rhombohedral Sc<sub>3</sub>Ir<sub>4</sub>Sn in R-3m, rhombohedral | r2SCAN meta-GGA | modulus of the Ir atomic spin moment with SO coupling: 0.22 Bohr magnetons | total spin magnetic moment with spin-orbit coupling: 0.77 μB per formula unit
orthorhombic perovskite BaPuO<sub>3</sub> | r2SCAN meta-GGA | modulus of the Pu atomic spin moment with SO coupling: 3.39 Bohr magnetons | total spin magnetic moment with spin-orbit coupling: 3.83 μB per formula unit
cubic BaSrBiFeO<sub>6</sub> in F-43m, cubic | r2SCAN+U | modulus of the Fe atomic spin moment with SO coupling: 3.92 Bohr magnetons
monoclinic Bi<sub>2</sub>IrO<sub>6</sub> in Pc, monoclinic | r2SCAN meta-GGA | modulus of the Ir atomic spin moment with SO coupling: 0.69 Bohr magnetons
orthorhombic AgSbF<sub>7</sub> in Pnma, orthorhombic | r2SCAN meta-GGA | modulus of the Ag atomic spin moment with SO coupling: 0.44 Bohr magnetons
ReCoSr2O6 in R-3 | r2SCAN+U | modulus of the Co atomic spin moment with SO coupling: 2.59 Bohr magnetons | modulus of the Re atomic spin moment with SO coupling: 0.38 Bohr magnetons | total spin magnetic moment with spin-orbit coupling: 2.07 μB per formula unit
CuAl2-type FeSn<sub>2</sub> | r2SCAN meta-GGA | modulus of the Fe atomic spin moment with SO coupling: 2.50 Bohr magnetons
orthorhombic Mn<sub>2</sub>CoSn in Imm2, orthorhombic | r2SCAN meta-GGA | modulus of the Co atomic spin moment with SO coupling: 1.81 Bohr magnetons
L12 Ni<sub>3</sub>Pt | r2SCAN meta-GGA | modulus of the Ni atomic spin moment with SO coupling: 0.89 Bohr magnetons | modulus of the Pt atomic spin moment with SO coupling: 0.36 Bohr magnetons | total spin magnetic moment with spin-orbit coupling: 2.82 μB per formula unit
Bi3Mn4O12(NO3) in P312 | r2SCAN+U+rVV10 | modulus of the Mn atomic spin moment with SO coupling: 2.54 Bohr magnetons
orthorhombic WMoO<sub>4</sub> in Cmmm, orthorhombic | r2SCAN+U | modulus of the W atomic spin moment with SO coupling: 0.54 Bohr magnetons | modulus of the Mo atomic spin moment with SO coupling: 1.74 Bohr magnetons | total spin magnetic moment with spin-orbit coupling: 3.98 μB per formula unit
rhombohedral Al<sub>3</sub>Sn(BO<sub>3</sub>)<sub>4</sub> in R32, rhombohedral | r2SCAN meta-GGA | modulus of the Sn atomic spin moment with SO coupling: 0.21 Bohr magnetons
AlCr3VTe8 in R3m | r2SCAN+rVV10 | modulus of the Cr atomic spin moment with SO coupling: 3.09 Bohr magnetons | modulus of the V atomic spin moment with SO coupling: 2.01 Bohr magnetons | modulus of the Te atomic spin moment with SO coupling: 0.17 Bohr magnetons | total spin magnetic moment with spin-orbit coupling: 10.19 μB per formula unit
Ba3Yb4O9 in R3 | r2SCAN meta-GGA | modulus of the Yb atomic spin moment with SO coupling: 0.85 Bohr magnetons | total spin magnetic moment with spin-orbit coupling: 3.66 μB per formula unit
monoclinic CuWO<sub>3</sub>F<sub>2</sub> in P2<sub>1</sub>/m, monoclinic | r2SCAN meta-GGA | modulus of the Cu atomic spin moment with SO coupling: 0.74 Bohr magnetons
rhombohedral Ba<sub>2</sub>La<sub>2</sub>MnW<sub>2</sub>O<sub>12</sub> in R-3m, rhombohedral | r2SCAN+U | modulus of the Mn atomic spin moment with SO coupling: 4.09 Bohr magnetons